{"compound": "Mn3ZnC", "space_group": "Pm-3m, No. 221", "system": "+1.2% (110) biaxial strain", "experiment": "unstrained Mn3ZnC (perovskite, Pm-3m): saturation moment per atom 0.6 μB", "method": "BLYP", "magnetization M [μB per atom]": 1.4}
{"compound": "cesium hexafluoroosmate(V)", "space_group": "R-3m, No. 166", "method": "PBEsol+U", "magnetization M [μB per atom]": 0.4}
{"compound": "MnGe4", "space_group": "Im-3m, No. 229", "method": "DFT-r2SCAN", "magnetization M [μB per atom]": 0.7}
{"compound": "MnPtCu2", "space_group": "I4/mmm, No. 139", "method": "MGGAC", "magnetization M [μB per atom]": 1.1}
{"compound": "ScSbNi2O6", "space_group": "R3", "system": "-0.5% biaxial strain in the (11-20) plane", "method": "DFT-r2SCAN", "remark": "not the ground state", "magnetization M [μB per atom]": 0.4}
{"compound": "Fe7Pd", "space_group": "R-3m", "method": "rSCAN", "magnetization M [μB per atom]": 2.5}
{"compound": "FeTiF6", "space_group": "P-1", "method": "MS1", "remark": "not the ground state", "magnetization M [μB per atom]": 0.0}
{"compound": "VCo", "space_group": "Pm-3m", "system": "on the lattice of VRu", "method": "TM", "magnetization M [μB per atom]": 1.0}
{"compound": "manganese metagermanate", "space_group": "Pmma, No. 51", "method": "DFT-HSE06", "remark": "not the ground state", "magnetization M [μB per atom]": 1.0}
{"compound": "MgPt2Ni", "space_group": "Cmmm, No. 65", "system": "+4.5% [010]/[100] shear strain", "method": "DFT-HSE06", "magnetization M [μB per atom]": 0.4}
{"compound": "MnAl2", "space_group": "P6/mmm, No. 191", "method": "DFT (LDA)", "remark": "not the ground state", "magnetization M [μB per atom]": 0.0}
{"compound": "Cs2SrFeO6", "space_group": "Fm-3m, No. 225", "method": "DFT-HSE06", "remark": "not the ground state", "magnetization M [μB per atom]": 0.6}
{"compound": "CrGe", "space_group": "P213", "system": "+1% biaxial strain in the (001) plane", "method": "DFT-r2SCAN", "magnetization M [μB per atom]": 1.0}
{"compound": "NaMoCl6", "space_group": "R-3, No. 148", "system": "uniaxial strain ε = +3% along [0001]", "method": "r²SCAN+SOC", "magnetization M [μB per atom]": 0.1}
{"compound": "Cs2KMoBrF5", "space_group": "I4mm", "system": "+3% biaxial strain in the (001) plane", "method": "DFT (LDA)", "magnetization M [μB per atom]": 0.3}
{"compound": "Fr2MnI4Cl2", "space_group": "I4/mmm", "method": "DFT-PBEsol", "magnetization M [μB per atom]": 0.4}
{"compound": "YNi3Mn2", "space_group": "P6/mmm, No. 191", "method": "DFT-PBEsol", "magnetization M [μB per atom]": 1.2}
{"compound": "Cu2FeSiSe4", "space_group": "Fmm2, No. 42", "method": "DFT-r2SCAN", "magnetization M [μB per atom]": 0.0}
{"compound": "Sr2MnO2Cl2", "space_group": "I4/mmm, No. 139", "system": "uniaxial strain ε = +1.6% along [001]", "method": "r²SCAN+rVV10", "magnetization M [μB per atom]": 0.7}
{"compound": "Na2MnI5Br", "space_group": "I4mm, No. 107", "method": "DFT-PBEsol", "magnetization M [μB per atom]": 0.3}
{"compound": "Gd3RbTl2S6", "space_group": "C2/m, No. 12", "method": "DFT-HSE06", "magnetization M [μB per atom]": 1.8}
{"compound": "BaVNiP2", "space_group": "I-4m2, No. 119", "system": "+0.8% (110) biaxial strain", "method": "DFT-PBEsol", "magnetization M [μB per atom]": 0.2}
{"compound": "VCo3Ga2", "space_group": "Cmmm, No. 65", "method": "r²SCAN+rVV10", "magnetization M [μB per atom]": 0.4}
{"compound": "FeScF6", "space_group": "R-3", "system": "on the lattice of FeAuF6", "method": "r²SCANh", "magnetization M [μB per atom]": 0.6}
{"compound": "VMnGa2", "space_group": "F-43m, No. 216", "system": "with the lattice vectors of VMnAl2", "method": "DFT-r2SCAN", "remark": "doubtful", "magnetization M [μB per atom]": 0.1}
{"compound": "CdRhF6", "space_group": "R-3, No. 148", "system": "with the lattice vectors of HgRhF6", "method": "HISS", "magnetization M [μB per atom]": 0.1}
{"compound": "Sn3MnO", "space_group": "Pm-3m, No. 221", "method": "DFT-PBEsol", "magnetization M [μB per atom]": 0.8}
{"compound": "MgSc2Rh", "space_group": "P4mm, No. 99", "system": "at 6 gigapascals", "method": "HISS", "magnetization M [μB per atom]": 0.3}
{"compound": "WVTe4", "space_group": "R3m, No. 160", "system": "with the lattice vectors of WMoTe4", "method": "r²SCAN+rVV10", "magnetization M [μB per atom]": 0.2}
{"compound": "EuP2O4I", "space_group": "P4/mmm", "method": "LDA+U+SOC", "magnetization M [μB per atom]": 0.8}
{"compound": "Ag3UO4", "space_group": "I4/mmm", "method": "LDA+U", "magnetization M [μB per atom]": 0.1}
{"compound": "Na3CrH6", "space_group": "R-3, No. 148", "method": "DFT-HSE06", "magnetization M [μB per atom]": 0.3}